Compound	Symmetry	System	Functional	Electronic dielectric constant ε∞ (HSE06, IPA)
cubic HgCd3Te4	#215	wavelength: 830	HSE06 with independent particles	7.44